Crystal & Symmetry & Case & Method & Result \\
\hline
Ba$_7$Bi$_3$ & I4/mmm & - & r²SCAN+rVV10 & cell volume per atom 43.9 Å³/atom \\
La$_2$HgO$_2$Te$_2$ & P4$_2$/nmc & start: r²SCAN & G₀W₀@r²SCAN & lowest direct r2SCAN+G0W0 bandgap 2.53 eV; lowest direct bandgap relative to the fundamental bandgap (one-shot GW from r2SCAN) 0.71 eV \\
Li$_{10}$BaLa$_4$Al$_4$SiO$_{20}$ & Cm & - & PBE0 & theoretical density 4.43 g/cc; energy above the convex hull of competing phases 38 meV/atom \\
TaRuSb & F-43m & - & HSE & total magnetic moment per atom 0.00 μ_B/atom \\
copper(I) tetrathiophosphate & Pmn2$_1$ & - & r²SCAN & total magnetic moment per atom 0.00 μ_B/atom \\
Ag3Cr4S8 & R3m & - & r²SCAN & theoretical density 4.61 g/cc; energy above the convex hull of competing phases 34 meV/atom; cohesive energy (E$_{coh}$) 3.81 eV atom⁻¹; density of states at the Fermi level 0.36 per eV per atom \\
Na$_{23}$In(CN$_2$)$_{12}$ & Cm & - & r²SCAN & bulk modulus B 45 GPa \\
IrGe & Pnma & - & r²SCAN & shear modulus G 70 GPa; Young's modulus 186 GPa \\
Ge2AsP & P63mc & - & HSE & calculated band gap E$_g$ 1.11 eV \\
MoPoTe & P6$_3$mc & - & optB86b-vdW & total magnetic moment per atom 0.00 μ_B/atom \\
Mn$_8$Ga$_2$Al$_7$Sn & Cmcm & - & r²SCAN & flatness of the minimum-surface-energy crystal shape 5.56; proportion of the equilibrium particle surface occupied by the dominant facet type 76 %; Wulff-shape surface energy Σγ_hkl A$_{hkl}$/ΣA_hkl 0.54 J m⁻² \\
K$_2$BiNbO$_6$ & Fm$\bar{3}$m & neutral V$_\text{O}$ center & r²SCAN & M$_{tot}$(with vacancy) − M$_{tot}$(pristine) 0.00 Bohr magnetons \\
dilithium imide & Pnma & - & r²SCAN & cell volume per atom 8.3 Å³/atom \\
Tl8Ge5O14 & R-3c & carriers: electrons & HSE & HSE06 minimum same-k energy spacing from the lowest conduction band to the next near the conduction band minimum (up to 5 eV) 0.38 eV \\
Ti$_5$O$_6$ & Cm & (010) surface, on: cation & r²SCAN+U & CO adsorption energy at a metal or metalloid cation site -2.44 eV; H$_2$O adsorption energy at a metal or metalloid cation site -1.28 eV; E$_{ads}$(CO) − E$_{ads}$(H$_2$O) on a metal or metalloid ion -1.16 eV \\
Tl$_3$Sc$_5$O$_{12}$ & R3 & (10$\bar{1}$1) surface & r²SCAN & surface energy 1.04 J m⁻² \\
Rb$_{31}$Ga(BF$_4$)$_2$Br$_{24}$Cl$_6$ & R3m & - & derived from HSE06, and from the study of self-trapping (r²SCAN+rVV10, with the carrier's self-interaction removed), with any spin-orbit correction & calculated band gap (including any spin-orbit correction) minus the self-trapped hole level depth 1.76 eV \\
ScWC$_2$ & Pnma & (101) surface & r²SCAN & E$_{vac}$ − E$_F$ 2.77 eV \\
Li$_3$Ti$_3$V$_5$Co$_8$Si$_8$ & Pmm2 & (010) surface, NSP calculation & r²SCAN & surface energy 2.43 J m⁻² \\
Ca$_2$Pt$_2$O$_7$ & Fd$\bar{3}$m & - & r²SCAN & bulk modulus B 163 GPa \\
AlTi8Sn7F48 & P4/mmm & - & r²SCAN & total magnetic moment per atom 0.00 μ_B/atom \\
La$_2$Zr$_3$RuSn$_2$ & P4/mmm & - & r²SCAN & total magnetic moment per atom 0.00 μ_B/atom \\
K$_2$Pt$_3$S$_4$ & Fmmm & - & r²SCAN & bulk modulus B 30 GPa \\
Ba6Mn5V2O3(PO4)(P2O7)5 & P1 & - & r²SCAN+U & theoretical density 4.20 g/cc; energy above the convex hull of competing phases 18 meV/atom \\
TlMoO$_3$ & Pm$\bar{3}$m & - & r²SCAN+rVV10 & ΔE$_f$ -1.73 eV atom⁻¹ \\
Rb$_2$ClF·2H$_2$O & Pmm2 & - & r²SCAN & ΔE$_f$ -1.62 eV atom⁻¹ \\
Zn$_7$HfTaO$_4$N$_5$ & Cc & - & r²SCAN & calculated band gap E$_g$ 1.81 eV \\
Ce$_2$ThCmO$_8$ & P4/mmm & - & r²SCAN & calculated band gap E$_g$ 0.73 eV \\
RhPdCu$_2$ZnAl$_3$ & R3m & - & HSEsol & total magnetic moment per atom 0.00 μ_B/atom \\
HfNi$_4$As$_2$ & P4$_2$/mnm & - & r²SCAN & ΔE$_f$ -0.51 eV atom⁻¹ \\
SnGe$_5$Si$_2$ & I$\bar{4}$ & - & HSE & total magnetic moment per atom 0.00 μ_B/atom \\
BeAs2O6 & C2/c & - & r²SCAN+rVV10 & cell volume per atom 12.9 Å³/atom \\